Mo thermal ALD process MoF6/HI/H2 on Mo(110), doses: 10 Pa for 2 s then 100 Pa for 10 s then 100 Pa for 10 s, with 5 s purges
functional: a mean-field microkinetic model on r²SCAN+rVV10//rev-vdW-DF2 (worse than guessing on published processes)
remark: this model missed its lab check; no growth of Mo; that may be false, as this functional puts deposition too far uphill
net growth per cycle of molybdenum at a deposition temperature of 200 °C: 0.00 atoms/nm²

thermal ALD of Mo3Si on Si-terminated Mo3Si(110) from MoF6, then SiH4, then H2, doses: 10 Pa for 2 s then 100 Pa for 10 s then 100 Pa for 10 s, with 5 s purges
functional: a mean-field microkinetic model on RPBE//rev-vdW-DF2 (worse than guessing on published processes)
remark: this model missed its lab check; some by-products' volatility is assumed; saturation is unsure, as dense layers rebuild the surface; self-limited growth, off the film's composition; the amount may depend on the film's assumed reach
net growth per cycle of molybdenum at a deposition temperature of 200 °C: 7.2 atoms/nm²
net growth per cycle of silicon at a deposition temperature of 200 °C: 14 atoms/nm²
net growth per cycle of molybdenum at a deposition temperature of 300 °C: 9.7 atoms/nm²
net growth per cycle of silicon at a deposition temperature of 300 °C: 19 atoms/nm²
net growth per cycle of molybdenum at a deposition temperature of 400 °C: 8.5 atoms/nm²
net growth per cycle of silicon at a deposition temperature of 400 °C: 17 atoms/nm²